At the r2SCAN level, amorphous zirconium-titanium-molybdenum-silicon (45 at.% Zr, 20 at.% Ti, 6 at.% Mo and 29 at.% Si) (remark: a learned potential made the glass; this method failed its lab check) shows an overall thermal conductivity λ at 300 K of 4.24 W/(m K), a κ_el(300 K) of 3.69 W/(m K) and a lattice thermal conductivity at 300 K of 0.55 W/(m K).
According to r2SCAN+rVV10, melt-quenched amorphous Ti30Si3.3O66.7 (remark: a learned potential made the glass; this method failed its lab check; its conductivities tend to be low) has a κ_AF(600 K) of 1.39 W/(m K).
According to r2SCAN, amorphous Zr55Co45 (remark: a learned potential made the glass; this method failed its lab check) has a lattice thermal conductivity at 300 K of 0.67 W/(m K).
According to r2SCAN+rVV10, melt-quenched amorphous germanium-antimony-selenium (25 at.% Ge, 35 at.% Sb and 40 at.% Se) (remark: a learned potential made the glass; its conductivities tend to be high) has a Cahill-Pohl minimum thermal conductivity at 300 K of 0.32 W/(m K), a Cahill–Pohl κ_min in the high-temperature limit of 0.33 W/(m K), a compressional wave velocity of 2.64 km s⁻¹ and a shear-wave velocity V_S of 1.45 km s⁻¹.